cyclo[C(CH)CHCHCHCH] adsorbed on Ir(111); optB88-vdW//rev-vdW-DF2 (remark: the same calculation in rev-vdW-DF2 missed its lab check); E_f (vs. CH4(g), H2(g)): 5.41 eV
atomic Cl adsorbed on hydroxylated monoclinic ZrO2(-111), with 2.3 terminal OH, 2.3 bridging OH and 2.3 H2O per nm², adsorbate density 0.75 nm^-2; rev-vdW-DF2//r²SCAN+rVV10 (remark: not checked against measurements); binding energy to the surface (negative if bound): -1.34 eV; binding energy relative to ½ Cl2 (negative = more stable than ½ Cl2): 0.07 eV
amorphous oxide with a metal composition of In:Ga:Zn = 1:3:6, O atom (bonded to 4 Zn; 3.35 Å from the defect) at an O vacancy (charge 0; the missing O was bonded to 1 Ga and 2 Zn; nearest metals Ga at 1.5 Å, Zn at 1.6 Å, Zn at 2.6 Å, Ga at 2.9 Å and Zn at 3.7 Å); HSE06 on r²SCAN geometries (remark: such values missed their lab check; a learned potential made the glass; includes a lasting rearrangement of the glass); ¹⁷O C_Q: -2.94 MHz
amorphous Si3N4 with 4.3 NH2 and 4.3 NH per nm², reaction BuNH2 → C4H10N* + H* (by N-H scission, opening one of the surface's Si-N bonds; BuNH2 = butylamine), 1.16 nm² cell; r²SCAN+rVV10 (remark: one patch of a glass that a learned potential made; the slab has a lower form); Bader partial charge on the reacting Si atom in the transition-state structure: 3.13 e; Bader partial charge on the reacting H atom in the transition-state structure: 0.51 e
intermetallic LaPdIn2 [Cmcm, #63], DFT-r2SCAN optimised structure, a_0 < c_0 < b_0; r²SCAN + spin-orbit coupling + Boltzmann transport with a constant relaxation time (remark: the same calculation in r2SCAN missed its lab check on Hall coefficients for a constant mean free path; a component's sign depends on the scattering that is assumed); ordinary low-field Hall coefficient R_H for B ∥ a at 295 K (negative for electrons): 0.982 ×10⁻¹⁰ m³/C; ordinary low-field Hall coefficient R_H for B ∥ b at 295 K (negative for electrons): -2.02 ×10⁻¹⁰ m³/C; low-field ordinary Hall coefficient R_H at 295 K for B ∥ c: 3.63 ×10⁻¹⁰ m³/C; ordinary Hall effect (OHE) coefficient averaged over orientations at 295 K (weak field, negative for electrons): 0.866 ×10⁻¹⁰ m³/C
Sn-doped wurtzite Zn0.67Mg0.33O with Sn on 4.17% of cation sites and charge-compensating vacancies on 4.17% of cation sites, cell and ions relaxed to zero stress, single Zn28Mg16Sn2O48 SQS cell; r²SCAN (remark: not checked against measurements); static dielectric tensor component ε_11 = ε_22 at constant strain (3 ∥ c): 7.34; ε_zz (static, z ∥ c) at constant strain: 10.27
the reaction Ru(EtCp)(dmpd)* → Ru(cyclo[C(CHCH3)CHCHCHCH])(dmpd)* + H* on Ru(0001) precovered with 1.3 (EtCp) per nm², 1.59 nm² cell, dmpd: 2,4-dimethylpentadienyl; harmonic transition-state theory on r²SCAN+rVV10//rev-vdW-DF2 (remark: the same calculation in rev-vdW-DF2 missed its lab check on clean surfaces' barriers; any barrier to entering the layer is left out; may be too fast, as any rise to the separated fragments isn't counted); base-10 logarithm of the reaction probability per incident gas molecule at 300 °C, if not blocked by the layer: 0.0
elementary step Mo((CH3)3CNH)(NH)* → Mo(NH)* + (CH3)3CNH* over β-Mo2N(001) with mixed Mo/N termination; harmonic transition-state theory on RPBE//rev-vdW-DF2 (remark: the program warned about an electronic state; no saddle was found on the path); lg(k_rev/s⁻¹) at 300 °C, site-normalised, unit coverages: 13.0
methylated a-SiO2 (SiOCH model) with 2.8 Si-CH3 and 1.4 OH per nm², tris(acetylacetonato)iridium adsorbed on a full inhibitor layer of (dimethylamino)trimethylsilane (bound by SiMe3(NMe2) + H* → SiC3H9* + C2H7N; 0.7 per nm²), lateral cell area: 1.45 nm²; transition-state theory on rev-vdW-DF2//r²SCAN+rVV10 (remark: not checked against measurements; crowded by its periodic images; one patch of a glass that a learned potential made; the slab may have a lower form; with estimated vibrations); molecular desorption activation energy from the local Arrhenius slope at 250 °C: 0.78 eV; lg(k_des/s⁻¹), molecular desorption, T = 150 °C: 9.6; lg(k_des/s⁻¹), molecular desorption, T = 250 °C: 11.4; lg(k_des/s⁻¹), molecular desorption, T = 350 °C: 12.6
Si(111) terminated with one H per outermost Si atom, etch step (*Si)3SiH + HF(g) → (*Si)2SiHF + *SiH (HF breaking the Si-Si back bond), lateral cell area of 1.15 nm²; r²SCAN+rVV10 (remark: not checked against measurements); pre-reaction adsorption energy, negative for a bound state: -0.14 eV; reaction energy from the separated reactants to the product: -0.32 eV
the gas-phase dissociative electron attachment e⁻ + n-C3F7OCH3 → n-C3F7 + OCH3⁻, parent molecule: heptafluoropropyl methyl ether; PBE0-D3(BJ)//ωB97X-D3(BJ) (remark: not checked against measurements); 0 K thermochemical limit for the reaction: 2.61 eV
the gas-phase ligand exchange SiBr4 + Al(CH3)3 → SiBr3CH3 + Al(CH3)2Br; ωB97X-D3(BJ); Si-C bond length in the first product (bond formed by the reaction): 1.84 angstrom; Mayer's bond order for the new silicon-carbon bond in the first-listed product: 1.20; Hirshfeld charge of Si in the first product: 0.30 e; length of the newly formed Al–Br bond in the second product: 2.27 angstrom; Mayer bond order of the second product's new aluminum–bromine bond: 1.12; Hirshfeld atomic charge of Al in the second reaction product: 0.55 e
Σ13 (510)/[001] symmetric tilt boundary in a bcc niobium bicrystal; r²SCAN; radius of the largest sphere that contains no nucleus: 2.34 angstrom
3rd TS of Si-N scission in SiCN wet etching (etchant H3PO4, water solvent, cluster model Si(NH2)3-N(CH3)SiH3), 3 further explicit waters, etchant at 1 mol/L, associative path; at this point: 2 H transfers; ωB97M-V/SMD//B3LYP-D4; Si-N Wiberg bond order (bond to the leaving group): 0.45; IAO charge on the central Si atom: 1.73 e; IAO partial charge of the leaving nitrogen atom: -0.79 e
W_2 on Ge(100)-(2×1) fully terminated by H at one H per dimer atom, lowest-energy configuration found, surface reaction allowed; r²SCAN+rVV10 (remark: this method missed its lab check; it reacts with the surface, and a lower structure may well be missing); E_b = [n E_adatom/slab − E_cluster/slab − (n − 1) E_slab]/n: 1.38 eV; energy per atom relative to the bulk metal: 2.68 eV; cluster binding energy per atom with respect to atoms in vacuum (> 0 if bound): 5.67 eV
CH3NCH2(a) → CH3NCH(a) + H(a) on the Si-terminated (110) face of Mo3Si; RPBE//rev-vdW-DF2; activation energy from the adsorbed reactant: 0.74 eV; E_TS − E(gas-phase reactant): 0.06 eV
amorphous oxide with a metal composition of In:Ga:Zn = 10:1:1, O atom (bonded to 4 In at 2.08 to 2.26 Å), defect-free, melt-quenched sample 2; r²SCAN with semicore states (remark: such values missed their lab check; a learned potential made the glass); ¹⁷O C_Q: -2.83 MHz
Cl-atom loss on electron ionization of gaseous ReO3Cl (products: ReO3⁺ + Cl + 2 e⁻); B2GP-PLYP-D3(BJ)//ωB97X-D3(BJ) (remark: not checked against measurements); 0 K thermochemical limit for the reaction: 14.57 eV
F on O's site in amorphous In-Ga oxide (In:Ga = 2:1), charge -1, as a fluoride ion, with two electrons trapped near it, with F bonded to Ga at 1.99 Å, In at 2.13 Å, In at 2.20 Å; r²SCAN (remark: a learned potential made the glass); largest harmonic vibrational wavenumber with only the defect atoms free to move: 488 1/cm; Bader charge on that F atom: -0.80 e
clean Si0.75Ge0.25(001)-2×1, strained to the lattice of Si (−1.0%), reaction SiH3CH3(g) → SiH2CH3* + H* (dissociative adsorption) at the two atoms of one dimer (bare Ge and bare Ge), 2.36 nm² cell; transition-state theory on r²SCAN+rVV10 (remark: this method missed its lab check on barriers; one random arrangement of the alloy); base-10 logarithm of the rate constant (s⁻¹) at 800 °C, with the adsorbed state as the initial state: 9.7; base-10 logarithm of the rate constant (s⁻¹) at 1000 °C, with the adsorbed state as the initial state: 10.1
gaseous FeMe2, name: dimethyliron; ωB97M-V//ωB97X-D3(BJ); ground state multiplicity M: 5
niobium trialuminide (NbAl3) [I4/mmm, #139], (213) surface, outer planes as cut: Al/Nb/Al/Al at depths of 0.0/0.4/0.7/1.1 Å, axes: 3.8 × 3.8 × 8.6 Å; optB88-vdW//rev-vdW-DF2 (remark: not checked against measurements); WF: 4.37 eV
reaction [ReO3(OH)(H2O)] + H2O2 ⇌ [ReO2(O2)(OH)(H2O)] + H2O in aqueous solution, ligand, in any protonation state: peroxide; PBE0-D3(BJ)/SMD//B3LYP-D4 with no outer waters (remark: not checked against measurements, and ωB97M-V/SMD's mean absolute error on binding constants is 8.1 log units); decimal logarithm of the equilibrium constant K at 25 °C: -4.0
gaseous TeF4, name: tellurium tetrafluoride; ωB97M-V without VV10//ωB97X-D3(BJ); μ_tot: 2.99 D
free-standing (-111) slab of monoclinic (P21/c) Hf0.5Zr0.5O2 with 2 cation layers, Hf and Zr ordered in alternating planes, 4 × (O → 2 F) per face per 44 Å² surface cell; one-shot HSE06 on r²SCAN+rVV10 orbitals and geometries (remark: not checked against measurements; it may have no barrier to the lower form; only metastable); surface energy γ (mean of both faces, relative to the crystal and free HF and H2O at 0 K): -0.82 J/m2; relative energy (references: monoclinic P21/c bulk, free HF and free H2O, 0 K): -564.5 meV per cation; formation energy of the F-substituted slab from the clean slab and HF with loss of H2O, per O replaced by 2 F (negative if favourable): -1.288 eV; ionisation energy minus that of the adsorbate-free film (taken from the bulk valence band edge, mean of both sides): 2.93 eV
ligand-exchange pathway from VOCl3 + Al(CH3)3 to VO(CH3)Cl2 + Al(CH3)2Cl in the gas phase; transition-state theory with Eckart tunneling on ωB97M-V//ωB97X-D3(BJ) (remark: not checked against measurements; overstated, as the saddle lies below the reactants); log10 k_HPL at 100 °C (k in cm³/molecule/s): -12.2; log10 k_HPL at 200 °C (k in cm³/molecule/s): -12.9; log10 k_HPL at 300 °C (k in cm³/molecule/s): -13.3; log10 k_HPL at 400 °C (k in cm³/molecule/s): -13.6
gallium(III) antimonide (GaSb) [F-43m, #216], Sn_Sb at the ISF on the (111) plane, q = -1; r²SCAN (remark: not checked against measurements); dopant segregation energy at the site closest to the fault plane, taken from the side of the polar fault with the lower dopant energy, negative values meaning segregation is favored: 0.033 eV; dopant segregation energy at the most favorable site near the fault, taken from the side of the polar fault with the lower dopant energy, negative values meaning segregation is favored: 0.011 eV
amorphous oxide with a metal composition of In:Ga:Zn = 5:1:6, O atom (bonded to 1 In and 3 Zn at 1.96 to 2.10 Å), defect-free, melt-quenched sample 1; r²SCAN (remark: such values missed their lab check; a learned potential made the glass); ¹⁷O C_Q: 4.15 MHz; asymmetry parameter of the nuclear quadrupole interaction: 0.70
bare W(110) slab, reaction HfCp(NMe2)3 → Hf(C5H5)(NMe2)2* + NMe2* (HfCp(NMe2)3 = (cyclopentadienyl)tris(dimethylamido)hafnium) at a full inhibitor layer of 2,2,6,6-tetramethyl-3,5-heptanedione (enol) (bound by Hthd → C11H19O2* + ½ H2; 1.3 per nm²), lateral cell area: 1.48 nm²; optB88-vdW//r²SCAN+rVV10 (remark: not checked against measurements; from a constrained structure, not a true saddle; the inhibitors move aside, over an unknown barrier); apparent barrier (transition state vs. separated reactants): 2.54 eV; E_a from the adsorbed state: 3.47 eV; ΔE_TS, inhibited minus uninhibited surface, each at its best site: 4.77 eV
amorphous HfO2 on amorphous InGaZn4O7, Ga atom (bonded to 5 O at 1.84 to 2.26 Å; 1.8 Å into the amorphous InGaZn4O7 from the interface) in a stack; HSE (remark: one small model of the interface); ground-state intrinsic atomic orbital charge q_IAO of Ga: 0.96 e
cubic boron nitride, Na_B center, q = +1, spin state 2S = 3; HSE06 (partly with r²SCAN force constants) + T-matrix (remark: not checked against measurements; the defect's scattering is probably a little low; a weak resonance can come from the cell's size; leaves out scattering by the defect's spin or reorientation; from a small supercell, whose images affect the defect strongly); resonance frequency for phonon scattering: 4.9 THz
the gas-phase reaction GaH2(NHMe) → GaH2 + NHMe; CCSD(T)//PBE0-D3(BJ) (remark: not checked against measurements); enthalpy of bond dissociation at 298 K: 371.3 kJ mol⁻¹